DFT results

AsH3 adsorbate on a bare β-Si3N4(0001) slab, coverage 0.67 per nm², reacted: split into AsH (on N and Si), H (on Si) and H (on N), 2 As-H bonds opened by RPBE-D3//r2SCAN+rVV10 (remark: not checked against measurements; the surface is metastable, as it has a lower form; other products may be lower) -> reactive adsorption energy relative to the gas-phase molecule (negative = exothermic) -3.30 eV